At the Boltzmann equation in PET-MAD, on a structure that the potential relaxed and DFT didn't level, Tl₄GeTe₄ (P4̄3m, No. 215) (temperature: 300) shows a phonon ⟨Γ/ω⟩ at 300 K (MLIP, BTE) of 17.91 %.